PBE0-D3(BJ) on r2SCAN+rVV10 geometries predicts that the reaction Ga-O + H2O → Ga-OH + H-O of one molecule with one Ga-O bond in amorphous Ga2O3 (at one 1.79 Å bond picked for a low product, with the attacked Ga bonded to 4 O, and the leaving O to 2 Ga at an angle of 103° to the bond) (remark: barely checked against measurements; a learned potential made the glass; other bonds change too; probably about 0.2 eV too low, to judge by coupled cluster on molecules; the search is unsure in glasses with a metal; includes the molecule's move from another atom, where it may react more easily; the attacked bond doesn't fully break) has an activation barrier (from the molecule's lowest state beside the bond) of 0.69 eV.
optB88-vdW//rev-vdW-DF2 predicts that the reaction CHNH* → CNH* + H* on Co/Si-terminated CoSi2(110) (remark: the same calculation in rev-vdW-DF2 missed its lab check) has an activation barrier from the adsorbed reactant of 1.48 eV.
rev-vdW-DF2 gives adsorbed CHCHCHCO on Rh(111) (remark: this method missed its lab check) a formation energy (against CH4(g), H2O(g) and H2(g)) of 3.96 eV.
r2SCAN-D4//ωB97X-D3(BJ) predicts that gaseous Ir(NH2)3 (name: triamidoiridium) (remark: not checked against measurements) has a vertical ionization energy of 7.45 eV, an adiabatic ionization energy of 7.48 eV, an adiabatic electron affinity of -0.11 eV and an anion vertical detachment energy of 1.07 eV.
r2SCAN+rVV10//rev-vdW-DF2 predicts that the Al(N(CH3)2)2Cp adsorbate on the (110) face of CoAl terminated by aluminum and cobalt (remark: the same calculation in rev-vdW-DF2 missed its lab check; the program warned about an electronic state; the slab's lower magnetic state isn't used) has a formation energy (against Al(N(CH3)2)2Cp(g)) of -3.97 eV and a formation energy (against Al(s), CH4(g), NH3(g) and H2(g)) of 6.48 eV.
r2SCAN gives an O atom (bonded to 1 In, 1 Ga and 2 Zn; 2.89 Å from the defect) at interstitial H (charge -1; as a hydroxyl; nearest metals Zn at 2.7 Å, In at 2.7 Å, Ga at 3.0 Å, Ga at 3.1 Å and In at 3.2 Å) in reduced-density amorphous InGaZnO4 (ρ = 5.24 g cm⁻³) (remark: such values missed their lab check; a learned potential made the glass; metals trap two of the electrons, and in HSE06 such forms are almost never as stable as charge +1; includes a lasting rearrangement of the glass) a quadrupole coupling C_Q of ¹⁷O of -3.00 MHz and a field-gradient asymmetry η of 0.46.
CCSD(T)//ωB97X-D3(BJ) predicts that gaseous RuF5 (name: ruthenium pentafluoride) (remark: not checked against measurements; a ground state's spin is unsure) has an adiabatic electron affinity of 4.83 eV.
r2SCAN+rVV10 on rev-vdW-DF2 geometries gives an ordered monolayer of the phosphonic acid C8H19O3P (R-PO(OH)2 → RPO3H* + ½ H2, R = octyl) on Ru(0001) (clean surface) (4.54 molecules per nm², 2 per cell) (remark: this kind of calculation missed its lab check; such changes were mostly too negative) a change in work function on coating of -2.68 eV.
PBE0-D3(BJ) on r2SCAN+rVV10 geometries gives the reaction Si-H + H2 → Si-H + H2 of one molecule with one Si-H bond in hydrogenated a-SiCN containing 39 atom % H (Si36N22C28H54 supercell) (at one 1.49 Å bond picked as typical, with the attacked Si bonded to 1 H, 1 N and 2 C, and the leaving H to 1 Si) (remark: the glass is a bond-switching model) a theoretical gap of the cell at Γ (before the molecule comes) of 5.67 eV, a theoretical gap of the cell at Γ (with the molecule beside it, before it reacts) of 5.66 eV, a theoretical gap of the cell at Γ (at the transition state) of 5.54 eV and a theoretical gap of the cell at Γ (in the product) of 5.67 eV.
r2SCAN+rVV10 gives wurtzite-type AlN with zinc substituted on 12.5% and molybdenum on 4.17% of the cation sites (stress-free, one quasi-random Al40Zn6Mo2N48 cell) (remark: this method missed its lab check; the gap is narrow, which makes responses unsure) an optical permittivity perpendicular to c of 5.00 and an optical permittivity along c of 5.50.
ωB97X-D3(BJ) predicts that gaseous SnBr3I⁻ (doublet, anion of: tribromoiodotin) has a zero-point energy of 0.064 eV, a lowest harmonic wavenumber of 23 cm-1 and a highest harmonic wavenumber of 233 cm-1.
transition-state theory on optB88-vdW//r2SCAN+rVV10 predicts that the reaction MoCl5 → MoCl4* + Cl* at a full inhibitor layer of (dimethylamino)trimethylsilane (bound by SiMe3(NMe2) + H* → SiC3H9* + C2H7N; 3.4 per nm²) on amorphous TiO2 with 4.1 OH per nm² (1.46 nm² cell, gas at 10 Pa) (remark: not checked against measurements; from a constrained structure, not a true saddle; one patch of a glass that a learned potential made; the top may be a constrained point on the way into the layer; with estimated vibrations) has a log10 of the rate constant of the reaction from the adsorbed state in s⁻¹ (400 °C) of 6.8.